Simulation summary

Compound; Symmetry; Functional; Result
iron tin nitride Fe₇SnN₂; P4/mmm; r2SCAN meta-GGA; "ρλ figure of merit along the worst transport axis 37.4 ×10⁻¹⁶ Ω m²; transport spin polarization -20 %"
Sr2YNi2AlO7; Ima2; HSE06 hybrid DFT; size of the largest magnetic moment inside any nickel atomic sphere 1.63 μ_B